Computed values

DFT (r2SCAN) run on ZrCl4 [P2/c], -1.5% uniaxial strain along [010] finished: calculated smallest direct gap = 4.007 eV